DFT results

aqueous [Ir(C3H4N2)(OH)(H2O)4]²⁺, octahedral, singlet, ligand bound by 1 ring N, protonated at ring N; ligand, in any protonation state: imidazole; ωB97M-V/SMD//B3LYP-D4 with no outer waters; intrinsic atomic orbital charge on Ir: 1.32 e; intrinsic atomic orbital charge on the imidazole ligand: 0.35 e; mean intrinsic atomic orbital charge per water ligand: 0.22 e; intrinsic atomic orbital charge on the hydroxide ligand: -0.56 e; intrinsic atomic orbital charge on the most positive H: 0.451 e